Simulation summary

## Ba3Si6O9N4 [P3], Ba and Si on each other's sites, charge: 0
DFT (r2SCAN) results
remark: ends as another defect, in which an exchanged atom lies far from the site that it was given
energy to exchange two nearby atoms: 7.16 eV

## ZrNb₃O₆ [R-3], Nb and Zr on each other's sites, charge: 0
DFT (r2SCAN) results
energy to exchange two nearby atoms: 1.96 eV

## SrNb₄O₁₁ [P6₃22], Nb and Sr on each other's sites, charge: 0
DFT (r2SCAN) results
energy to exchange two nearby atoms: 3.51 eV

## Mg₃Nb₆O₁₁ [P-3m1], Mg and Nb on each other's sites, charge: 0
DFT (r2SCAN) results
energy to exchange two nearby atoms: 2.68 eV

## NiPt₃Si₄ [P2₁/m], Ni and Pt on each other's sites, charge: 0
DFT (r2SCAN) results
energy to exchange two nearby atoms: -0.07 eV

## SrTeO3 [P21/c], Sr and Te on each other's sites, charge: 0
DFT (r2SCAN) results
energy to exchange two nearby atoms: 3.20 eV

## Co₁₀Ge₃O₁₆ [R-3m], Co and Ge on each other's sites, charge: 0
r2SCAN+U results
energy to exchange two nearby atoms: 1.30 eV

## CaLaFeVO₆ [Pc], Fe and V on each other's sites, charge: 0
r2SCAN+U results
energy to exchange two nearby atoms: 0.05 eV

## Y₂ZnSe₄ [Fd-3m], Y and Zn on each other's sites, charge: 0
r2SCAN+rVV10 results
energy to exchange two nearby atoms: 1.50 eV

## YbMn₂Si₂ [I4/mmm], Mn and Si on each other's sites, charge: 0
DFT (r2SCAN) results
energy to exchange two nearby atoms: 2.44 eV

## TiSn₇O₁₆ [Immm], Sn and Ti on each other's sites, charge: 0
DFT (r2SCAN) results
energy to exchange two nearby atoms: -0.05 eV

## 2H-WSe₂, Se and W on each other's sites, charge: 0
r2SCAN+rVV10 results
energy to exchange two nearby atoms: 8.52 eV

## NiNb₃S₆ [P6₃22], Nb and Ni on each other's sites, charge: 0
DFT (r2SCAN) results
energy to exchange two nearby atoms: 2.17 eV

## Ca₅Al₆O₁₄ [Cmc2₁], Al and Ca on each other's sites, charge: 0
DFT (r2SCAN) results
energy to exchange two nearby atoms: 2.10 eV

## α-Ga₄GeO₈ [C2/m], Ga and Ge on each other's sites, charge: 0
DFT (r2SCAN) results
energy to exchange two nearby atoms: 0.36 eV

## tetragonal LaVO₄, La and V on each other's sites, charge: 0
DFT (r2SCAN) results
remark: ends as another defect, in which an exchanged atom lies far from the site that it was given
energy to exchange two nearby atoms: 5.92 eV

## Y₂Pd₂Cu₁₅ [R-3m], Cu and Pd on each other's sites, charge: 0
DFT (r2SCAN) results
energy to exchange two nearby atoms: -0.03 eV

## mu-Nb₇Co₆, Co and Nb on each other's sites, charge: 0
DFT (r2SCAN) results
energy to exchange two nearby atoms: 0.62 eV

## Mn3N [Amm2], Mn and N on each other's sites, charge: 0
DFT (r2SCAN) results
remark: ends as another defect, in which an exchanged atom lies far from the site that it was given
energy to exchange two nearby atoms: 5.10 eV

## La₃Sn₅ [Cmcm], La and Sn on each other's sites, charge: 0
DFT (r2SCAN) results
energy to exchange two nearby atoms: 1.58 eV

## YbTl [Pm-3m], Tl and Yb on each other's sites, charge: 0
DFT (r2SCAN) results
energy to exchange two nearby atoms: 2.08 eV

## Ca₆GaN₅ [P6₃/mcm], Ca and Ga on each other's sites, charge: 0
DFT (r2SCAN) results
energy to exchange two nearby atoms: 3.09 eV

## Ca₆SnO₈ [Fm-3m], Ca and Sn on each other's sites, charge: 0
DFT (r2SCAN) results
energy to exchange two nearby atoms: 2.17 eV

## Heusler Co₂HfSn [Fm-3m], Hf and Sn on each other's sites, charge: 0
DFT (r2SCAN) results
energy to exchange two nearby atoms: 2.53 eV

## MnFe₃ [P6₃/mmc], Fe and Mn on each other's sites, charge: 0
DFT (r2SCAN) results
energy to exchange two nearby atoms: 0.00 eV

## Ta₃Ga₂ [P4/mbm], Ga and Ta on each other's sites, charge: 0
DFT (r2SCAN) results
energy to exchange two nearby atoms: 4.42 eV

## CrNb₄S₈ [P6₃/mmc], Cr and Nb on each other's sites, charge: 0
DFT (r2SCAN) results
energy to exchange two nearby atoms: 1.80 eV

## hexagonal GdInO₃, Gd and In on each other's sites, charge: 0
DFT (r2SCAN) results
energy to exchange two nearby atoms: 1.12 eV

## Cu₂Sc₂O₅ [Pna2₁], Cu and Sc on each other's sites, charge: 0
DFT (r2SCAN) results
energy to exchange two nearby atoms: 1.27 eV

## CH7CuN9 [C2/c], C and N on each other's sites, charge: 0
r2SCAN+rVV10 results
energy to exchange two nearby atoms: 0.12 eV

## pyrite-type SiP₂ [Pa-3], P and Si on each other's sites, charge: 0
DFT (r2SCAN) results
energy to exchange two nearby atoms: 1.91 eV

## Gd3BiO7 [P-1], Bi and Gd on each other's sites, charge: 0
DFT (r2SCAN) results
energy to exchange two nearby atoms: 0.88 eV